Calculated properties

3R beta-CuSCN (R3m), O on N's site / r2SCAN with HSE06 band edges / number of unpaired electrons (q = +1): 0.00 / number of unpaired electrons (q = 0): 1 / number of unpaired electrons (q = -1): 0.00
Mg3TeSe2 (Cc), F on Se's site, site 4a at 0.39 0.25 0.63 / r2SCAN+rVV10 with HSE06 band edges / number of unpaired electrons (q = +1): 0.00 / number of unpaired electrons (q = 0): 1 / number of unpaired electrons (q = -1): 0.00
scheelite-type yttrium tantalate, Y vacancy defect / r2SCAN with HSE06 band edges (remark: further charges may be stable) / number of unpaired electrons (q = +3): 0.00 / number of unpaired electrons (q = +2): 1 / number of unpaired electrons (q = +1): 2 / number of unpaired electrons (q = 0): 1 / number of unpaired electrons (q = -2): 1 / number of unpaired electrons (q = -3): 0.00
ScY3O6 (R-3, rhombohedral), Y self-interstitial / r2SCAN with HSE06 band edges / number of unpaired electrons (q = +3): 0.00 / number of unpaired electrons (q = +2): 1 / number of unpaired electrons (q = +1): 0.00 / number of unpaired electrons (q = 0): 1 / number of unpaired electrons (q = -1): 2 / number of unpaired electrons (q = -2): 1
MgAl2Se4 (R-3m), Co on Mg's site / r2SCAN+rVV10 with HSE06 band edges / number of unpaired electrons (q = +1): 0.00 / number of unpaired electrons (q = 0): 3 / number of unpaired electrons (q = -1): 2
CaGeSiO5 (C2/c), Ca on Ge's site / r2SCAN with HSE06 band edges / number of unpaired electrons (q = -1): 1 / number of unpaired electrons (q = -2): 0.00
Ca2NF (Fd-3m), O on F's site / r2SCAN with HSE06 band edges (remark: further charges may be stable) / number of unpaired electrons (q = 0): 1 / number of unpaired electrons (q = -1): 0.00
Zn3MgS4 (I-42m, tetragonal), Zn vacancy defect, crystallographic site 4d, (x, y, z) = (0, 0.5, 0.25) / r2SCAN with HSE06 band edges / number of unpaired electrons (q = +2): 0.00 / number of unpaired electrons (q = 0): 0.00 / number of unpaired electrons (q = -1): 1 / number of unpaired electrons (q = -2): 0.00
V3LaO9 (P21/m, monoclinic), substitutional Cl on the O site, Wyckoff position 2e at (0.07, 0.25, 0.35) / r2SCAN with HSE06 band edges (remark: further charges may be stable) / number of unpaired electrons (q = +1): 0.00 / number of unpaired electrons (q = 0): 1
DyPSe3S (P-1, triclinic), substitutional Br on the Se site, Wyckoff position 2i (0.43, 0.26, 0.38) / r2SCAN+rVV10 with HSE06 band edges / number of unpaired electrons (q = +1): 0.00 / number of unpaired electrons (q = 0): 1 / number of unpaired electrons (q = -1): 0.00
ZnCa5O6 (C2/m, monoclinic), O self-interstitial / r2SCAN with HSE06 band edges / number of unpaired electrons (q = +1): 1 / number of unpaired electrons (q = 0): 0.00 / number of unpaired electrons (q = -1): 1 / number of unpaired electrons (q = -2): 0.00
BaMg(CO3)2 (R-3c), O vacancy / r2SCAN with HSE06 band edges / number of unpaired electrons (q = +2): 0.00 / number of unpaired electrons (q = 0): 0.00 / number of unpaired electrons (q = -1): 1 / number of unpaired electrons (q = -2): 0.00
Mo5Bi14O36 (C2, monoclinic), Bi vacancy defect, 4c (0.24, 0.0, 0.81) / r2SCAN with HSE06 band edges (remark: further charges may be stable) / number of unpaired electrons (q = +1): 2 / number of unpaired electrons (q = -3): 0.00
Ga4HgSb4Te (R3m, rhombohedral), substitutional Co on the Ga site, on the 3a site, fractional coordinates 0, 0, 0.2 / r2SCAN+rVV10 with HSE06 band edges (remark: further charges may be stable) / number of unpaired electrons (q = -1): 3
Zn4Te3Se (P-43m, cubic), Te self-interstitial / r2SCAN+rVV10 with HSE06 band edges / number of unpaired electrons (q = +1): 1 / number of unpaired electrons (q = 0): 0.00
GaPSeS3 (P1, triclinic), substitutional Mg on the Ga site / r2SCAN with HSE06 band edges (remark: further charges may be stable) / number of unpaired electrons (q = 0): 1 / number of unpaired electrons (q = -1): 0.00
YBO2Se (Cmc21, orthorhombic), substitutional Cr on the Y site / r2SCAN with HSE06 band edges (remark: further charges may be stable) / number of unpaired electrons (q = 0): 3 / number of unpaired electrons (q = -1): 4 / number of unpaired electrons (q = -2): 5
scheelite-type barium molybdate (I41/a, tetragonal), substitutional Ta on the Mo site / r2SCAN with HSE06 band edges (remark: further charges may be stable) / number of unpaired electrons (q = +1): 0.00 / number of unpaired electrons (q = 0): 1 / number of unpaired electrons (q = -1): 0.00
AlInP2 (P-4m2, tetragonal), substitutional Sn on the In site / r2SCAN with HSE06 band edges (remark: further charges may be stable) / number of unpaired electrons (q = +1): 0.00 / number of unpaired electrons (q = 0): 1
barytocalcite barium calcium carbonate, O vacancy defect, crystallographic site 4f, (x, y, z) = (0.35, 0.54, 0.11) / r2SCAN with HSE06 band edges / number of unpaired electrons (q = +2): 0.00 / number of unpaired electrons (q = +1): 1 / number of unpaired electrons (q = 0): 0.00 / number of unpaired electrons (q = -1): 1 / number of unpaired electrons (q = -2): 0.00
chalcopyrite MgSnAs2 (I-42d), Sb on Sn's site / r2SCAN+rVV10 with HSE06 band edges / number of unpaired electrons (q = +1): 0.00 / number of unpaired electrons (q = 0): 1
K2Si2O5 (Cc), interstitial H / r2SCAN with HSE06 band edges / number of unpaired electrons (q = +1): 0.00 / number of unpaired electrons (q = 0): 1 / number of unpaired electrons (q = -1): 0.00
Mo2O11P2 (Pnma, orthorhombic), substitutional N on the O site, 4c (0.41, 0.25, 0.86) / r2SCAN with HSE06 band edges / number of unpaired electrons (q = +1): 0.00 / number of unpaired electrons (q = 0): 1 / number of unpaired electrons (q = -1): 0.00
CaTe2O5 (P21/c, monoclinic), Ca on the Te site, Wyckoff position 4e at (0.35, 0.14, 0.49) / r2SCAN with HSE06 band edges (remark: further charges may be stable) / number of unpaired electrons (q = 0): 0.00 / number of unpaired electrons (q = -1): 1 / number of unpaired electrons (q = -2): 0.00